First-principles data

Task: estimate the diffusion Monte Carlo on cohesion (with LDA's fixed nodes) result for the aluminum nitride AlN.
Answer: DMC atomization energy per atom 5.81 eV/atom
Experiment gives it a cohesive energy of 5.76 eV per atom (heats of formation).

Task: estimate the diffusion Monte Carlo on cohesion (with LDA's fixed nodes) result for inverse perovskite Ba3SiO.
Answer: DMC atomization energy per atom 3.92 eV/atom

Task: estimate the diffusion Monte Carlo on cohesion (with LDA's fixed nodes) result for β-KrF2.
Answer: DMC atomization energy per atom 0.450 eV/atom

Task: estimate the diffusion Monte Carlo on cohesion (with LDA's fixed nodes) result for BrF3 in Cmc21, No. 36.
Answer: DMC atomization energy per atom 1.76 eV/atom

Task: estimate the diffusion Monte Carlo on cohesion (with LDA's fixed nodes) result for zinc-blende BeS in F-43m.
Answer: DMC atomization energy per atom 4.40 eV/atom
Experiment gives it a cohesive energy of 824 kJ/mol (heats of formation).

Q: What does diffusion Monte Carlo on cohesion (with LDA's fixed nodes) give for Be4SiC3 in I-4m2, No. 119?
A: The DMC atomization energy per atom is 5.30 eV/atom.

Q: What does diffusion Monte Carlo on cohesion (with LDA's fixed nodes) give for the barium zirconium sulfide Ba2Zr3S8 in C2/m, No. 12?
A: The DMC atomization energy per atom is 5.53 eV/atom.

Q: What does diffusion Monte Carlo on cohesion (with LDA's fixed nodes) give for Mg3SbN in P63/mmc, No. 194?
A: The DMC atomization energy per atom is 3.15 eV/atom.